Computed values

Compound & Space group & System & Theory & Remark & Result \\
\hline
α-aluminum oxide & R-3c & complex of oxygen-site nitrogen and a copper interstitial defect, charge +3, spin 3/2, about C1 symmetry, nucleus: Cu with 5 O at 1.91 to 1.98 Å, 1 N at 1.93 Å and 1 Al at 2.28 Å, part of the defect, 1.93 Å from the atom with the most spin & hybrid DFT (HSE06) & transition-metal guests' couplings missed their lab check; the orbital term is left out, and may be large & ⁶³Cu anisotropic hyperfine constant b (A∥ = a + 2b) -17.3 MHz \\
amorphous ternary oxide containing gallium and zinc in a mole ratio of 5 to 1 & - & Ga atom (bonded to 4 O at 1.81 to 1.86 Å) (the higher in coupling of 2 such), quenched, defect-free, sample ID 5 & LAK on r2SCAN geometries & such values missed their lab check; a learned potential made the glass & NQCC C_Q for Ga-71 15.6 MHz \\
gas-phase protolysis RhCp(CO)2 + CH3C(O)OH → Rh(CH3C(O)O)(CO)2 + CpH & - & - & ωB97X-D3(BJ) & - & Rh-O distance (new bond, first product) 2.09 angstrom; Mayer bond order of the first product's new rhodium–oxygen bond 0.86; Hirshfeld partial charge on the Rh atom of the first product 0.27 e; length of the newly formed H–C bond in the second product 1.11 angstrom; MBO of the newly formed H–C bond in product 2 0.92 \\
cubic boron arsenide & F-43m & tungsten interstitial defect, neutral charge state, defect density 1×10²⁰ cm⁻³ & r2SCAN + T-matrix and Boltzmann transport & this method missed its lab check; rough, as a distortion around the defect is nearly unstable & reduction in lattice thermal conductivity at 300 K 95 %; increase in thermal resistivity at 300 K 13 m K/kW \\
amorphous ternary oxide containing indium and zinc in a mole ratio of 1 to 3 & - & In atom (bonded to 5 O; 3.82 Å from the defect) at an O vacancy holding one H (charge +1; as H on metal; the missing O was bonded to 4 Zn; nearest metals Zn at 1.9 Å, Zn at 2.0 Å, Zn at 2.0 Å, Zn at 3.0 Å and Zn at 3.5 Å) & HSE06 on r2SCAN geometries & such values missed their lab check, which had only other elements; a learned potential made the glass; the sign means little, as η is near 1 & quadrupole coupling constant C_Q of ¹¹⁵In -314 MHz \\
polar orthorhombic ZrO2 (space group 29) with a cation-site Sn fraction of 6.25% & - & (001) film, 0% biaxial strain, one Zr30Sn2O64 SQS, lowest-barrier unconstrained switching path found, 32 f.u. & DFT (PBEsol) & not checked against measurements & polarization switching barrier 35.0 meV per formula unit \\
bare Nb(110) & - & ordered monolayer of the phosphonic acid C12H27O3P (R-PO(OH)2 → RPO3H* + ½ H2, R = dodecyl), 5.21 molecules per nm², 2 per cell & optB88-vdW on rev-vdW-DF2 geometries & not checked against measurements & monolayer formation energy per molecule from the uncoated substrate and the vapor (negative values favorable) -4.50 eV \\
[VOF(OH)2(H2O)]⁻(aq) & - & distorted trigonal bipyramidal, doublet & ωB97M-V/SMD//B3LYP-D4 with no outer waters & - & V partial atomic charge (IAO) 1.45 e; fluorine ligand partial charge from intrinsic atomic orbital analysis -0.68 e; q_IAO(O_oxo) -0.74 e; mean q_IAO per OH ligand -0.59 e; IAO charge on the water ligand 0.15 e; IAO charge on the most positive H 0.432 e \\
amorphous ternary oxide containing indium and zinc in a mole ratio of 1 to 5 & - & O atom (bonded to 1 In and 2 Zn; to 1 In and 3 Zn without the defect; 1.69 Å from the defect) at interstitial H (charge -1; as a hydroxyl; nearest metals Zn at 2.4 Å, Zn at 2.4 Å, In at 2.6 Å, Zn at 2.7 Å and In at 2.9 Å) & DFT (r2SCAN) & not checked against measurements; a learned potential made the glass; it may ionize in a larger cell; metals trap two of the electrons, and in HSE06 such forms are almost never as stable as charge +1; without the cell's charged background, about 0.2 eV higher per unit of positive charge; with the core hole its sign may differ & initial-state O 1s core-level binding energy shift relative to the O average in the defect-free film -0.29 eV; O 1s binding energy shift without final-state effects, relative to the same atom in the absence of the defect -0.58 eV \\
cassiterite (stannic oxide) & - & complex of tin-site gallium and tin-site niobium, charge +1, spin 1/2, about Cs symmetry, nucleus: Nb with 6 O at 1.86 to 2.09 Å, part of the defect, 4.81 Å from the atom with the most spin & hybrid DFT (HSE06) & transition-metal guests' couplings missed their lab check & smallest-magnitude ⁹³Nb A-tensor eigenvalue -0.08 MHz; ⁹³Nb principal hyperfine coupling constant of intermediate magnitude -0.15 MHz; largest-magnitude principal value of the ⁹³Nb hyperfine tensor 0.35 MHz; core spin-polarization correction to the Fermi-contact hyperfine parameter a_iso of ⁹³Nb 0.02 MHz \\
N2 on fluorinated bixbyite In2O3(111) (3.4 bridging F/nm²) & - & molecular adsorbate, areal density 0.56 nm⁻² & RPBE-D3//r2SCAN+rVV10 & not checked against measurements & ΔE_ads (negative means binding) -0.15 eV \\
non-crystalline In–Ga–Zn oxide with [In]:[Ga]:[Zn] = 1:3:2 & - & Ga atom (bonded to 4 O; 3.72 Å from the defect) at an O vacancy (charge +2; the missing O was bonded to 1 In, 1 Ga and 2 Zn; nearest metals Ga at 1.9 Å, Zn at 2.3 Å, Zn at 2.3 Å, In at 2.8 Å and Zn at 3.4 Å) & DFT (r2SCAN) & not checked against measurements; a learned potential made the glass; without the cell's charged background, about 0.2 eV higher per unit of positive charge; with the core hole its sign may differ & initial-state Ga 1s core-level binding energy shift relative to the Ga average in the defect-free film 0.18 eV; Ga 1s binding energy shift without final-state effects, relative to the same atom in the absence of the defect -0.17 eV \\
InN (P63mc) with Ge on 6.25% of the In sites (2.0×10²¹ cm⁻³) & - & periodic array of neutral dopants, at the undoped r2SCAN lattice, no spin-orbit coupling & DFT (r2SCAN) & not checked against measurements & n/N_D 1 \\
amorphous In-Ga-Zn oxide (In:Ga:Zn = 3:2:1) & - & O atom (bonded to 2 In and 1 Ga; to 2 In and 2 Ga without the defect; 3.36 Å from the defect) at an O vacancy holding two H (charge +2; as one H on metal and a hydroxyl; the missing O was bonded to 1 In, 1 Ga and 1 Zn; nearest metals Zn at 1.9 Å, Ga at 1.9 Å, In at 2.3 Å, Ga at 3.3 Å and In at 3.7 Å) & DFT (r2SCAN) & not checked against measurements; a learned potential made the glass; without the cell's charged background, about 0.2 eV higher per unit of positive charge; with the core hole its sign may differ & initial-state O 1s core-level binding energy shift relative to the O average in the defect-free film -0.13 eV; O 1s binding energy shift without final-state effects, relative to the same atom in the absence of the defect 0.02 eV \\
a-Al2O3 on a-InGaZnO4 & - & In atom (bonded to 4 O at 2.11 to 2.19 Å and 1 S at 2.57 Å; bonded to the added S; 0.8 Å into the amorphous Al2O3 from the interface) at an O vacancy with added S (charge +2; 1.6 Å into the amorphous InGaZnO4 from the interface) in a stack & PBEsol ΔSCF on HSE06 geometries & atoms' shifts narrowly missed their lab check; one small model of the interface; the band offset between the layers probably has the wrong sign & In 3d binding energy shift relative to the average inside the defect-free amorphous InGaZnO4 0.60 eV; In 3d binding energy shift due to initial-state effects, relative to the line averaged over the interior of the amorphous InGaZnO4 before the defect is introduced 0.61 eV; core-hole screening part of the indium 3d XPS peak shift from the mean position inside the defect-free amorphous InGaZnO4 layer -0.01 eV \\
ordered Hf0.5Zr0.5O2 & Pc & complex of hafnium-site scandium and a hydrogen interstitial defect, μ_tot(q = 0) = 0 μB, μ_tot(q = -1) = 1 μB & HISS & one charge is never the lowest (negative U); such values missed their lab check & vertical optical transition energy for electron ionization at q = -1 1.48 eV \\
ferroelectric Pca2_1 HfO2(001) film sandwiched between Ti-terminated TiN(111) electrodes under short-circuit conditions & - & 8 cation planes thick, rock-salt TiN strained to fit the film, abrupt single-domain model, polarization counted from cubic fluorite, with 1/2 F added for each outermost cation at its top interface & PBEsol on r2SCAN+rVV10 geometries & not checked against measurements; such voltages were far off in lab checks, mostly with the wrong sign & built-in potential difference at zero D field (electron SBH, top minus bottom) -0.10 V \\
α-cristobalite SiO2(101) surface with 4.9 single silanol groups per nm² & - & band of the Hf-O stretch of OH bonded to Hf (mixed with the motion of the slab's own bonds; the highest in wavenumber of 3 such; one mode per cell) at the reacting site before the step Hf-O-H* + SiH(NMe2)3 → Hf-O-SiH(NMe2)2* + HNMe2 (earlier: HfCl4 binds at O-H and loses Cl as HCl, then H2O replaces the grafted group's Cl with OH, releasing HCl (three times)), slab model with a cell area of 1.6 nm² & r2SCAN+rVV10 & less sure, as it couples to atoms that were held & portion of the band attributable to the stated motion 75 % \\
the reaction Al(N(CH3)2)2(CH3)* → Al(N(CH3)2)2* + CH3* on Al-terminated D023-ZrAl3(110) & - & - & harmonic transition-state theory on rev-vdW-DF2 & this method missed its lab check on barriers; no saddle was found on the path & log₁₀ of the forward rate constant k_f (s⁻¹) at 200 °C 8.8; log₁₀ of the forward rate constant k_f (s⁻¹) at 300 °C 9.7; log₁₀ of the forward rate constant k_f (s⁻¹) at 400 °C 10.4; lg(k_rev/s⁻¹) at 300 °C, site-normalised, unit coverages 10.4; log10 of the reactive sticking coefficient at 300 °C 0.0 \\
antipolar Pbca HfO2 (211) slab in vacuum (5 cation layers) & - & Miller indices refer to a 10.0 × 5.2 × 5.0 Å cell, 4 O per 89 Å² cell on each surface replaced by 2 F each & one-shot HSE06 on r2SCAN+rVV10 orbitals and geometries & this method missed its lab check; the k-mesh can miss a band edge & ionisation energy I from bulk E_v (mean of top and bottom faces) 9.12 eV \\
monoclinic gallium(III) oxide & - & oxygen-site chlorine, charge +1, at a 3-fold site of O, Cs symmetry, atom: the defect's Cl, with 3 Ga and 2 O as neighbours & DFT (r2SCAN) & - & highest single-atom vibrational wavenumber with all other atoms frozen 344 1/cm; second-highest vibrational wavenumber from the single-atom partial Hessian (all other atoms frozen) 260 1/cm; Einstein wavenumber along the softest principal axis (all other atoms fixed) 237 1/cm \\
amorphous ternary oxide containing indium and zinc in a mole ratio of 1 to 2 & - & O atom (of a hydroxyl; neighbours Zn at 2.03 Å (which has 5 O), Zn at 2.05 Å (4 O), In at 2.26 Å (6 O); H at 0.969 Å; 0.97 Å from the defect) at interstitial H (charge +1; as a hydroxyl; nearest metals Zn at 2.4 Å, Zn at 2.4 Å, Zn at 2.5 Å, Zn at 2.6 Å and In at 2.8 Å) & HSE06 ΔSCF on r2SCAN geometries & a learned potential made the glass; without the cell's charged background, about 0.2 eV higher per unit of positive charge & ΔBE(O 1s) relative to the O mean in the defect-free film 2.01 eV \\
near-interface hydrogen interstitial in SiO2/4H-SiC(1-100) & - & d = 1.8 Å into a-SiO2 (interface 2), coordination 1 O for charge +1 and 1 O for charge -1, Fermi level at the 4H-SiC valence-band maximum, μ from H2 molecules & HISS & one site in one model; not checked against measurements & defect formation energy in charge state +1 -1.28 eV \\
protonolysis reaction SiH3N(CH3)2(g) + (CH3)3CNH2(g) → SiH3NHC(CH3)3(g) + HN(CH3)2(g) & - & - & r2SCAN-D4//ωB97X-D3(BJ) & - & 298 K reaction enthalpy 1.8 kJ mol⁻¹ \\